Calculated properties

According to r2SCAN on r2SCAN+rVV10 geometries, an O atom (in C5H7O2; bonded to C, and to 2 Zr of the surface) of reacted acetylacetone (enol) (split into C5H7O2 (on Zr) and H (on O)) on pristine monoclinic ZrO2(001) (adsorption density 0.93 nm⁻²) (remark: the surface is metastable, as it has a lower form; other products may be lower) has a ground-state Bader charge of O of -1.26 e, a Bader charge of O with the core hole (hole charge included) of -0.77 e and a screening electrons gained by the adsorbate with the core hole (Bader count, which overstates charge transfer) of 0.19.
At the r2SCAN on r2SCAN+rVV10 geometries level, a surface O atom (bonded to H and 2 Zn; accepting an H bond from O; 0.1 Å above the adsorbate-free surface's top heavy atom; one of 2 alike) beside intact adsorbed Hf(NMe2)4 on ZnO(0001) (wurtzite, hydroxylated, 5.6 bridging OH/nm²) (adsorption density 0.92 nm⁻²) (remark: the slab has an unscreened polarization field; a bond of the surface opens) shows a ground-state Bader charge of O of -1.26 e, a Bader charge of O with the core hole (hole charge included) of -0.83 e and a peak-to-peak variation of the initial-state oxygen 1s shift among like atoms of 0.09 eV.